With HSE06 hybrid DFT, we obtain for N_i in ordered Hf0.5Zr0.5O2 (Pc) (spin state with total moment 1 μB for defect charge +4 and 0 μB for defect charge +3, metastable form of the defect at charge +3) (remark: one charge is never the lowest (negative U); an unsure charge correction; the host also self-traps holes; such energies were too low in their lab check) a vertical excitation energy from the VBM to the defect level, initial charge state +4 of 2.58 eV.
Calculations on Cl_O in monoclinic ZrO2 (O site in a shell of 3 Zr, mean radius 2.09 Å, charge states 0 and -1 with net moments of 1 μB and 0 μB respectively) with HSE06 hybrid DFT (remark: such energies were too low in their lab check) yield a vertical electron photoionization energy of the defect in charge state -1 of 0.77 eV.